Computed values

BiCuTe<sub>2</sub> [R-3m, no. 166], P = 3 GPa by r²SCAN => cell volume per atom 25.7 Å3/atom
WSSe [P-3m1, no. 164] by MACE-MPA-0+D3(BJ) (machine-learned potential) => cell volume per atom 18.9 Å3/atom